Simulation summary

* Co1 Ni6 Si7 in P4/mmm, ε$_{biax}$ = -1% in the (100) plane: r2SCAN+rVV10 N(E) within ~0.4 eV of E$_F$ 0.329 states/eV per atom
* Ge2 Ni3 Pt1 in P3m1: GGA-PBEsol N(E) within ~0.4 eV of E$_F$ 0.525 states/eV per atom
* Co1 Ge2 Ir1 Ta2 in Pmc2$_1$, ε$_{biax}$ = +1.2% in the (100) plane: r²SCAN (remark: doubtful: the average over energy may be far from the value at the Fermi level itself, and can even change the other way) N(E) within ~0.4 eV of E$_F$ 0.381 states/eV per atom
* Fe1 Pd9 Zn2 in P4/mmm: MS-B86bl N(E) within ~0.4 eV of E$_F$ 0.809 states/eV per atom, degree of spin polarisation around E$_F$ -10.85 %, largest single-site spin moment (m$_{max}$) 3.373 Bohr magnetons
* Cr6 Ti7 in R$\bar{3}$m: AM05 N(E) within ~0.4 eV of E$_F$ 1.224 states/eV per atom
* Hf1 Nb2 S8 Ta1 in C2/m, ε$_{biax}$ = +2% in the (100) plane: r²SCAN N(E) within ~0.4 eV of E$_F$ 0.399 states/eV per atom
* Al4 Cu2 Ni1 Rh1 in Imm2: r²SCAN N(E) within ~0.4 eV of E$_F$ 0.303 states/eV per atom
* B6 Cr1 Nb1 Ta4 in P2/m, keeping the CrTa$_4$NbC$_6$ lattice: HSE N(E) within ~0.4 eV of E$_F$ 0.193 states/eV per atom
* ScBi3Ru2O9 in C2/m, at 10 GPa: HSE N(E) within ~0.4 eV of E$_F$ 0.070 states/eV per atom, degree of spin polarisation around E$_F$ -65.61 %, largest single-site spin moment (m$_{max}$) 0.698 Bohr magnetons
* Si3C2Sn in P3m1, at 12 GPa: rVV10 N(E) within ~0.4 eV of E$_F$ 0.146 states/eV per atom
* Cu3 In4 Ni5 in P3m1, under 8 GPa pressure: DFT-LDA N(E) within ~0.4 eV of E$_F$ 0.531 states/eV per atom
* Ag3 Al2 Ta1 in P6$_3$/mmc: r²SCAN N(E) within ~0.4 eV of E$_F$ 0.420 states/eV per atom